First-principles data

Y<sub>3</sub>Sc<sub>2</sub>InN<sub>6</sub> in No. 25 by r²SCAN => formation energy per atom -1.70 eV atom⁻¹
Fe<sub>2</sub>Ru<sub>9</sub>Au in No. 123 by r²SCAN (remark: doubtful) => formation energy per atom 0.25 eV atom⁻¹
Ga<sub>4</sub>In<sub>4</sub>As<sub>6</sub>BiSb in No. 6 by PET-OMAD-S (machine-learned potential) => formation energy per atom -0.13 eV atom⁻¹
Co4Pt5Zn in P4/mmm by r²SCAN => formation energy per atom -0.24 eV atom⁻¹
V<sub>10</sub>Ru in No. 12 by MACE-MPA-0 (machine-learned potential) => formation energy per atom -0.14 eV atom⁻¹
Ba<sub>3</sub>Mg<sub>2</sub>Cu<sub>2</sub>Sb<sub>4</sub> in No. 164 by SCAN (remark: doubtful: it includes the strain energy of another functional's geometry) => formation energy per atom -0.82 eV atom⁻¹
Mg2HfSbO6 in R3 by SevenNet-0 (machine-learned potential) => formation energy per atom -2.51 eV atom⁻¹
HfPt3Si4 in Pm by SOGGA (remark: doubtful: it includes the strain energy of another functional's geometry) => formation energy per atom -0.68 eV atom⁻¹
Ba<sub>6</sub>Mo<sub>3</sub>O<sub>14</sub> in No. 143 by r²SCAN => formation energy per atom -2.73 eV atom⁻¹
Cd4HfSiO8 in P2/m by LAK (remark: doubtful: it includes the strain energy of another functional's geometry) => formation energy per atom -2.16 eV atom⁻¹
RbMgAuTe<sub>2</sub> in No. 119 by TM => formation energy per atom -0.72 eV atom⁻¹
Hf2V3Co in R-3m by LDA (remark: doubtful: it includes the strain energy of another functional's geometry) => formation energy per atom -0.20 eV atom⁻¹